Relaxed structures from a DFT study of the reaction B2H6 → H* + B2H5* (dissociative adsorption) on bare Mo(110)

They can include metastable forms and reference structures, such as a clean host or a free molecule. Learned potentials proposed many of the starting structures, and made any amorphous part.

A slab (B2H6Mo64), relaxed in r2SCAN+rVV10 with the first 32 atoms held:
72
Lattice="10.8912 0 0 -3.6304 10.2683 0 0 0 25" pbc="T T F"
Mo 0.908 1.284 6
Mo 3.63 1.284 6
Mo 6.353 1.284 6
Mo 9.076 1.284 6
Mo 0 3.851 6
Mo 2.723 3.851 6
Mo 5.446 3.851 6
Mo 8.168 3.851 6
Mo -0.908 6.418 6
Mo 1.815 6.418 6
Mo 4.538 6.418 6
Mo 7.261 6.418 6
Mo -1.815 8.985 6
Mo 0.908 8.985 6
Mo 3.63 8.985 6
Mo 6.353 8.985 6
Mo 0 0 8.223
Mo 2.723 0 8.223
Mo 5.446 0 8.223
Mo 8.168 0 8.223
Mo -0.908 2.567 8.223
Mo 1.815 2.567 8.223
Mo 4.538 2.567 8.223
Mo 7.261 2.567 8.223
Mo -1.815 5.134 8.223
Mo 0.908 5.134 8.223
Mo 3.63 5.134 8.223
Mo 6.353 5.134 8.223
Mo -2.723 7.701 8.223
Mo 0 7.701 8.223
Mo 2.723 7.701 8.223
Mo 5.446 7.701 8.223
Mo 3.627 1.279 10.446
Mo 9.079 1.281 10.446
Mo -0.003 3.853 10.446
Mo 5.448 3.854 10.446
Mo 1.812 6.419 10.446
Mo 3.633 8.982 10.446
Mo 0.903 1.287 10.457
Mo 6.335 1.296 10.464
Mo 2.741 3.838 10.464
Mo 8.173 3.847 10.457
Mo -0.911 6.42 10.458
Mo 4.533 6.421 10.457
Mo 7.259 6.414 10.457
Mo -1.813 8.988 10.457
Mo 0.913 8.981 10.457
Mo 6.357 8.982 10.457
Mo 8.167 0 12.584
Mo -0.908 2.567 12.593
Mo 1.784 2.572 12.568
Mo 7.293 2.562 12.568
Mo -1.811 5.138 12.59
Mo 0.909 5.133 12.585
Mo 3.616 5.163 12.568
Mo 6.37 5.158 12.574
Mo -2.723 7.701 12.598
Mo -0.002 7.697 12.591
Mo 2.722 7.701 12.592
Mo 5.449 7.705 12.59
Mo -0.924 10.244 12.573
Mo 1.83 10.24 12.567
Mo 7.258 10.264 12.59
Mo 4.538 2.567 12.779
H 5.439 1.928 14.355
H 3.628 3.206 14.35
B 4.551 2.594 14.981
H 3.984 1.796 15.894
H 5.129 3.418 15.858
B 4.563 2.62 16.721
H 5.426 2.026 17.28
H 3.713 3.235 17.276

A slab (B2H6Mo64), relaxed in r2SCAN+rVV10 with the first 32 atoms held:
72
Lattice="10.8912 0 0 -3.6304 10.2683 0 0 0 25" pbc="T T F"
Mo 0.908 1.284 6
Mo 3.63 1.284 6
Mo 6.353 1.284 6
Mo 9.076 1.284 6
Mo 0 3.851 6
Mo 2.723 3.851 6
Mo 5.446 3.851 6
Mo 8.168 3.851 6
Mo -0.908 6.418 6
Mo 1.815 6.418 6
Mo 4.538 6.418 6
Mo 7.261 6.418 6
Mo -1.815 8.985 6
Mo 0.908 8.985 6
Mo 3.63 8.985 6
Mo 6.353 8.985 6
Mo 0 0 8.223
Mo 2.723 0 8.223
Mo 5.446 0 8.223
Mo 8.168 0 8.223
Mo -0.908 2.567 8.223
Mo 1.815 2.567 8.223
Mo 4.538 2.567 8.223
Mo 7.261 2.567 8.223
Mo -1.815 5.134 8.223
Mo 0.908 5.134 8.223
Mo 3.63 5.134 8.223
Mo 6.353 5.134 8.223
Mo -2.723 7.701 8.223
Mo 0 7.701 8.223
Mo 2.723 7.701 8.223
Mo 5.446 7.701 8.223
Mo 6.357 1.281 10.449
Mo 8.166 3.85 10.449
Mo -0.91 6.416 10.45
Mo 4.552 6.428 10.434
Mo -1.817 8.979 10.449
Mo 0.906 8.98 10.447
Mo 0.907 1.281 10.458
Mo 3.63 1.282 10.46
Mo 9.075 1.283 10.456
Mo 2.713 3.85 10.458
Mo -0.009 3.851 10.452
Mo 5.447 3.856 10.456
Mo 1.824 6.416 10.455
Mo 7.261 6.417 10.456
Mo 3.629 8.986 10.457
Mo 6.353 8.987 10.458
Mo -0.001 0.014 12.587
Mo 4.58 2.519 12.6
Mo 1.804 2.575 12.639
Mo 7.253 2.557 12.592
Mo 9.975 2.583 12.585
Mo 0.894 5.123 12.621
Mo 3.616 5.118 12.647
Mo 6.346 5.117 12.584
Mo 9.07 5.135 12.584
Mo -2.717 7.714 12.581
Mo 0.007 7.703 12.581
Mo 2.711 7.706 12.581
Mo 5.45 7.69 12.58
Mo 1.841 10.245 12.586
Mo -0.891 10.266 12.609
Mo 4.548 10.263 12.591
H 3.105 1.628 13.702
B 2.286 4.429 14.384
H 3.478 4.852 14.547
H 2.226 3.285 15.103
H 1.532 5.117 15.267
B 1.705 4.061 16.03
H 0.604 3.642 16.197
H 2.476 4.246 16.918

A slab (B2H6Mo64), relaxed in r2SCAN+rVV10 with the first 32 atoms held:
72
Lattice="10.8912 0 0 -3.6304 10.2683 0 0 0 25" pbc="T T F"
Mo 0.908 1.284 6
Mo 3.63 1.284 6
Mo 6.353 1.284 6
Mo 9.076 1.284 6
Mo 0 3.851 6
Mo 2.723 3.851 6
Mo 5.446 3.851 6
Mo 8.168 3.851 6
Mo -0.908 6.418 6
Mo 1.815 6.418 6
Mo 4.538 6.418 6
Mo 7.261 6.418 6
Mo -1.815 8.985 6
Mo 0.908 8.985 6
Mo 3.63 8.985 6
Mo 6.353 8.985 6
Mo 0 0 8.223
Mo 2.723 0 8.223
Mo 5.446 0 8.223
Mo 8.168 0 8.223
Mo -0.908 2.567 8.223
Mo 1.815 2.567 8.223
Mo 4.538 2.567 8.223
Mo 7.261 2.567 8.223
Mo -1.815 5.134 8.223
Mo 0.908 5.134 8.223
Mo 3.63 5.134 8.223
Mo 6.353 5.134 8.223
Mo -2.723 7.701 8.223
Mo 0 7.701 8.223
Mo 2.723 7.701 8.223
Mo 5.446 7.701 8.223
Mo 0.892 1.274 10.434
Mo 3.614 1.283 10.448
Mo 2.739 3.851 10.448
Mo 5.462 3.86 10.435
Mo 6.347 1.292 10.461
Mo 9.072 1.287 10.455
Mo 0.006 3.842 10.461
Mo 8.173 3.848 10.456
Mo -0.908 6.417 10.457
Mo 1.809 6.422 10.452
Mo 4.533 6.421 10.461
Mo 7.261 6.419 10.462
Mo -1.81 8.98 10.461
Mo 0.913 8.981 10.453
Mo 3.631 8.985 10.456
Mo 6.353 8.984 10.462
Mo -0.003 0.012 12.581
Mo 7.277 2.56 12.597
Mo 9.966 2.573 12.598
Mo -1.816 5.141 12.589
Mo 0.897 5.146 12.588
Mo 6.354 5.123 12.581
Mo 3.631 5.164 12.568
Mo 0.003 7.696 12.598
Mo 2.719 7.707 12.598
Mo 5.45 7.704 12.593
Mo 8.165 7.699 12.593
Mo -0.91 10.24 12.571
Mo 1.829 10.253 12.585
Mo 4.538 10.261 12.59
Mo 4.524 2.548 12.653
Mo 1.826 2.586 12.654
H 4.516 2.352 14.443
H 1.828 2.82 14.434
B 3.157 2.458 14.573
H 3.017 1.409 15.431
H 3.262 3.349 15.637
B 3.134 2.299 16.372
H 4.169 2.112 16.927
H 2.082 2.354 16.926

A slab (B2H6Mo64), relaxed in r2SCAN+rVV10 with the first 32 atoms held:
72
Lattice="10.8912 0 0 -3.6304 10.2683 0 0 0 25" pbc="T T F"
Mo 0.908 1.284 6
Mo 3.63 1.284 6
Mo 6.353 1.284 6
Mo 9.076 1.284 6
Mo 0 3.851 6
Mo 2.723 3.851 6
Mo 5.446 3.851 6
Mo 8.168 3.851 6
Mo -0.908 6.418 6
Mo 1.815 6.418 6
Mo 4.538 6.418 6
Mo 7.261 6.418 6
Mo -1.815 8.985 6
Mo 0.908 8.985 6
Mo 3.63 8.985 6
Mo 6.353 8.985 6
Mo 0 0 8.223
Mo 2.723 0 8.223
Mo 5.446 0 8.223
Mo 8.168 0 8.223
Mo -0.908 2.567 8.223
Mo 1.815 2.567 8.223
Mo 4.538 2.567 8.223
Mo 7.261 2.567 8.223
Mo -1.815 5.134 8.223
Mo 0.908 5.134 8.223
Mo 3.63 5.134 8.223
Mo 6.353 5.134 8.223
Mo -2.723 7.701 8.223
Mo 0 7.701 8.223
Mo 2.723 7.701 8.223
Mo 5.446 7.701 8.223
Mo 3.628 1.28 10.447
Mo 9.079 1.281 10.446
Mo -0.003 3.853 10.446
Mo 5.449 3.855 10.446
Mo 1.812 6.419 10.446
Mo 3.633 8.982 10.446
Mo 0.903 1.287 10.457
Mo 6.335 1.296 10.464
Mo 2.741 3.838 10.464
Mo 8.173 3.847 10.457
Mo -0.911 6.42 10.458
Mo 4.533 6.421 10.457
Mo 7.259 6.414 10.457
Mo -1.813 8.988 10.457
Mo 0.913 8.981 10.457
Mo 6.357 8.982 10.457
Mo 8.168 0.001 12.584
Mo -0.908 2.567 12.593
Mo 1.782 2.572 12.568
Mo 7.292 2.562 12.567
Mo -1.811 5.138 12.59
Mo 0.909 5.134 12.584
Mo 3.616 5.161 12.567
Mo 6.37 5.157 12.574
Mo -2.723 7.702 12.599
Mo -0.003 7.697 12.591
Mo 2.722 7.702 12.593
Mo 5.448 7.705 12.59
Mo -0.925 10.244 12.573
Mo 1.831 10.239 12.568
Mo 7.258 10.264 12.59
Mo 4.537 2.566 12.779
H 5.444 1.932 14.354
H 3.632 3.209 14.352
B 4.499 2.517 14.98
H 3.907 1.678 15.831
H 5.049 3.301 15.918
B 4.458 2.461 16.718
H 5.3 1.837 17.276
H 3.586 3.044 17.275
